r²SCAN gives Bi migration by the vacancy mechanism in TiB2 (P6/mmm) (on Ti's site, paired with a vacancy of Ti) a Bader charge of Bi (at the transition state) of 0.75 e, a magnetic moment of Bi (at the transition state) of 0 μB, a relaxation volume (at the transition state) of 17.1 Å³, a shortest Bi-B distance (at the transition state) of 2.39 Å and a shortest Bi-Ti distance (at the transition state) of 2.54 Å.
r²SCAN predicts that Bi on Re's site in Re (P63/mmc) has a Bader charge of Bi of 0.12 e, a magnetic moment of Bi of 0 μB, a relaxation volume of 7.4 Å³ and a shortest Bi-Re distance of 2.82 Å.